V6PdSb (space group Pm-3), Pt substituting for Pd, 1 in 4 by PBEsol → substitution energy E_sub -1.26 eV
LiHfPtAl (space group F-43m), Ge substituting for Al, 1 in 8 by optB88-vdW (remark: doubtful: it includes the strain energy of another functional's geometry) → substitution energy E_sub 1.45 eV
rock salt InAs, substitutional platinum impurity at the indium site, 1-in-16 replacement by LDA (remark: doubtful: it includes the strain energy of another functional's geometry) → substitution energy E_sub -0.65 eV
tetragonal PH4I (space group No. 129), substitutional molybdenum impurity at the phosphorus site, 1-in-8 replacement by r2SCAN+D3(BJ) → substitution energy E_sub 4.02 eV
Heusler InNi2Mg (space group No. 225), substitutional lead impurity at the magnesium site, 1-in-8 replacement by MS1 (remark: doubtful: it includes the strain energy of another functional's geometry) → substitution energy E_sub 1.32 eV
tetragonal Cu2PtFe (space group No. 119), substitutional zinc impurity at the platinum site, 1-in-8 replacement by MACE-MPA-0 (machine-learned potential) → substitution energy E_sub 0.72 eV
hexagonal Al5Co2 (space group No. 194), substitutional arsenic impurity at the cobalt site (12-fold site), 1-in-8 replacement by r2SCAN → substitution energy E_sub 3.00 eV
monoclinic TiSrP2O8 (space group No. 15), substitutional arsenic impurity at the phosphorus site, 1-in-8 replacement by PBEsol (remark: doubtful: two programs disagree under PBEsol) → substitution energy E_sub 4.08 eV
AlV2C MAX phase, substitutional selenium impurity at the carbon site, 1-in-8 replacement by PBEsol → substitution energy E_sub 3.90 eV
BaMg5Al2 (space group Immm), Zn substituting for Al, 1 in 16 by r2SCAN+D3(BJ)-ATM → substitution energy E_sub -0.07 eV
tetragonal TiZr2GeO8 (space group No. 82), substitutional antimony impurity at the germanium site, 1-in-4 replacement by r2SCAN (remark: doubtful) → substitution energy E_sub 3.21 eV
tetragonal CuRh2Nb (space group No. 123), substitutional palladium impurity at the copper site, 1-in-8 replacement by HSE06 → substitution energy E_sub -0.46 eV